Simulation summary

reaction Ru(Me-amd)2(CO)2* + O* → Ru(Me-amd)(CO)2* + CH3NC(CH3)(O)NCH3* on Ru(10-15), Me-amd: N,N'-dimethylacetamidinate
functional: rev-vdW-DF2
remark: this method puts whole depositions too far uphill
ΔE_rxn (species adsorbed separately): -0.19 eV

amorphous SiO2 with 4.1 OH per nm², reaction O-H* + O-Hf(MeCp)2(OMe)* → (O)2Hf(MeCp)2* + MeOH (later ligand exchange; following O-H* + Hf(MeCp)2Me(OMe) → O-Hf(MeCp)2(OMe)* + CH4; the grafted Hf is bonded to one O of the surface), 1.45 nm² cell
functional: r²SCAN+rVV10
remark: not checked against measurements; one patch of a glass that a learned potential made
energy of reaction to the separated products: 1.04 eV
best-site reaction energy, products separated: 0.74 eV
ΔEr to the adsorbed product state, prior to desorption: 0.59 eV
desorption energy E_des (gaseous product): 0.45 eV

bare monoclinic HfO2(001), etch step *HfF2 + HF(g) → *HfF2-F + H (on 1 O) (HF splitting its H-F bond; once the site has reacted with 2 HF), 1.06 nm² cell
functional: ωB97M-V//r²SCAN+rVV10
remark: not checked against measurements; the product is barely a minimum; the surface is metastable, as it has a lower form
reaction energy from the separated reactants to the product: -0.25 eV

otherwise clean Si(001)-2×1 with in-plane strain ε∥ = −1.5%, reaction H* + H* → H2(g) (recombinative desorption) at neighbouring atoms of two dimers in one row (Si-H and Si-H), cell cross-section 2.29 nm² parallel to the surface
functional: RPBE//r²SCAN+rVV10
remark: not checked against measurements; a state with two lone dangling bonds may have a lower, spin-polarized form
energy of reaction to the separated products: 1.29 eV
ΔEr to the adsorbed product state, prior to desorption: 1.31 eV
desorption energy E_des (gaseous product): -0.02 eV

the reaction H2* + F* → HF* + H* on Mo(110) precovered with 8.0 O per nm², 1.12 nm² cell
functional: r²SCAN+rVV10//rev-vdW-DF2
remark: not checked against measurements
ΔE_rxn (species adsorbed separately): 0.36 eV

surface reaction CH2CN_ads → CH2_ads + CN_ads at the Co/Si-terminated (100) surface of CoSi
functional: optB88-vdW//rev-vdW-DF2
remark: not checked against measurements
ΔE_rxn (species adsorbed separately): 0.33 eV

reaction Al(Cp)* → Al* + (Cp)* on Al/Ir-terminated IrAl(110)
functional: rev-vdW-DF2
remark: this method puts whole depositions too far uphill
ΔE_rxn (species adsorbed separately): 0.46 eV

a-Ta2O5 slab with 4.7 surface OH per nm², reaction O-H* + Hf(MeCp)2Me(OMe) → O-Hf(MeCp)2Me* + MeOH (Hf(MeCp)2Me(OMe) = methoxo(methyl)bis(methylcyclopentadienyl)hafnium), cell footprint 1.27 nm²
functional: rev-vdW-DF2//r²SCAN+rVV10
remark: not checked against measurements; one patch of a glass that a learned potential made; the slab has a lower form
energy change of reaction from isolated reactants to adsorbed products: -1.13 eV
reaction energy from the separated reactants to the separated products: -1.02 eV
desorption energy E_des of the gas-phase product: 0.11 eV

the reaction (EtCp)* → cyclo[C(CHCH3)CHCHCHCH]* + H* on Al/Co-terminated CoAl(110)
functional: r²SCAN+rVV10//rev-vdW-DF2
remark: not checked against measurements; the slab's lower magnetic state isn't used
ΔE_rxn (species adsorbed separately): -0.66 eV

NH2* + O* → NH* + OH* on the Si-terminated (10-11) surface of hexagonal MoSi2
functional: RPBE//rev-vdW-DF2
remark: not checked against measurements
ΔE_rxn (species adsorbed separately): 0.55 eV

decomposition of adsorbed CH2C to adsorbed CH2 and adsorbed atomic carbon on Al-terminated Al3Ta(110)
functional: rev-vdW-DF2
remark: not checked against measurements
ΔE_rxn (species adsorbed separately): 0.90 eV

Al(acac)I2* → Al(acac)I* + I* on the Al/Rh-terminated RhAl(110) surface, acac: acetylacetonate
functional: optB88-vdW//rev-vdW-DF2
remark: this method puts whole depositions too far uphill; an adsorbate has partly split; a pose with a barely broken bond is lower
ΔE_rxn (species adsorbed separately): -0.10 eV